Computed values

At the hybrid DFT (HSE06) level, CuMn₅(PO₄)₄ in P2₁ shows a computed band gap of 2.1 eV. According to DFT (r2SCAN), ScPd₂Al₃ in P6/mmm has a computed band gap of 0.0 eV. At the r2SCAN+rVV10 level, YAuTe₂ in Cm shows an effective mass of electrons of 0.65 m0. According to r2SCAN+U, MnCr2TiO6 in R3 has a cell volume per atom of 10 Å^3/atom. According to DFT (r2SCAN), PtGaGe in F4̄3m has an unscreened intraband plasma energy of 6.96 eV, an energy of the lowest plasmon mode of 15.60 eV, a LSPR quality factor −ε′/ε″ (λ = 633 nm) of 0.40, a solar absorptance αs (opaque) of 35 %, a daylight transmittance of a 10 nm film of 30 % and a mean ε2 over 800–2500 nm (interband only, no Drude term) of 19. According to DFT (r2SCAN), Pd₆B in Fddd has a plasma frequency of 5.13 eV, an RMS Fermi velocity of 5.12 ×10⁵ m/s, a ρ0λ product of 11.9 ×10⁻¹⁶ Ω m², a minimum plasma energy ħω_p of 5.04 eV, a Drude plasma energy (maximum over directions) of 5.26 eV and a resistivity × MFP along the best axis of 11.9 ×10⁻¹⁶ Ω m². According to DFT (r2SCAN), Zr5Ga3 in P63/mcm has a ΔEf of -0.6 eV atom⁻¹. According to hybrid DFT (HSE06), Sr4Hf3IrO12 in P-1 has a computed band gap of 1.1 eV. According to DFT (r2SCAN), BaSr₂Zn₄ in Immm has a density of states at the Fermi level of 0.83 per eV per atom. At the DFT (r2SCAN) level, MoPt14Zn in P4/mmm shows a mean ε2 over 800–2500 nm (interband only, no Drude term) of 89. At the DFT (r2SCAN) level, LaPd2Al10 in Fmmm shows a per-atom electron population of the occupied Al(3p) states of 2.1 and a centre of gravity of the occupied Al 3p states with respect to the Fermi energy of -4.16 eV. According to r2SCAN+rVV10 shifted to the HSE06 gap, Cs2PaI2Br4 in C2/m has a long-wavelength refractive index of 1.80, an electronic contribution to the dielectric constant of 3.23, an index of refraction at 589 nm of 1.83, a Δn (long-wavelength limit) of 0.046, a birefringence value (Δn) at λ = 589 nm of 0.053 and an Abbe number of 35. According to DFT (r2SCAN), Nb2BeGe in P21/m has a ΔEf of -0.5 eV atom⁻¹. According to r2SCAN+rVV10 shifted to the HSE06 gap, Cs₂B₁₂I₁₂ in R3̄ has a long-wavelength refractive index of 1.97, an electronic contribution to the dielectric constant of 3.87, an index of refraction at 589 nm of 2.02, a Δn (long-wavelength limit) of 0.007, a birefringence value (Δn) at λ = 589 nm of 0.010 and an Abbe number of 24. At the DFT (r2SCAN) level, PdAu₃Al in C2/m shows a density of states at the Fermi level of 0.28 per eV per atom. At the DFT (r2SCAN) level, ZrCoIrIn in F4̄3m shows a CIELAB lightness of 74, a colour parameter a* of -5, a CIELAB yellow-blue coordinate b* of -2 and a C* of 5. According to r2SCAN+U, AgTi(SO₄)₂ in C2/m has an effective mass of electrons of 18.00 m0. At the hybrid DFT (HSE06) level, C₂₆H₃₂N₂O₁₃ in C2 shows a computed band gap of 4.6 eV. At the DFT (r2SCAN) level, Zn₈Se₇S in F4̄3m shows a S-site Vzz of 0.00 ×10²¹ V/m². According to r2SCAN+U, Mg2FeO4 in Cmmm has a hole mass parallel to the c-axis of 1.1 m0, a mh* (∥ a) of 7.1 m0 and a b-axis hole mass mh,b of 33 m0. According to DFT (r2SCAN), LaPdPtIn in R3m has an ε2 at 0.5 eV excluding the intraband (Drude) term of 73, an ε2 at 0.75 eV excluding the intraband (Drude) term of 42, an ε2 at 1 eV excluding the intraband (Drude) term of 25, an ε2 at 1.25 eV excluding the intraband (Drude) term of 18, an ε2 at 1.5 eV excluding the intraband (Drude) term of 12 and an ε2 at 2 eV excluding the intraband (Drude) term of 8.7. At the r2SCAN+rVV10 level, RbGdP2S6 in P-1 shows a VB effective density of states at 300 K of 5.7e+19 cm^-3, an energy separation to the next valence band of the same spin of 0.16 eV and an energy separation between the spin-up and spin-down valence-band maxima of 0.01 eV. At the DFT (r2SCAN) level, Ba2ScPt4Sn3 in P-4m2 shows a volume-normalized absorption cross section of a small nanosphere in water (400–700 nm) of 22 μm²/μm³ and a volume-normalized absorption cross section of a small nanosphere in water (700–1350 nm) of 7.6 μm²/μm³. According to r2SCAN+rVV10 shifted to the HSE06 gap, C₁₀H₁₂N₂NiO₆S₂ in P1̄ has a direct absorption onset at α = 1 μm⁻¹ of 3.87 eV, a computed absorption onset relative to the band gap of 0.07 eV, a direct absorption onset at α = 10 μm⁻¹ of 4.65 eV, a direct-transition absorption coefficient α(589 nm) of 0.00 per μm and a photovoltaic efficiency limit of a 0.5 μm film from direct optical transitions of 0.1 %.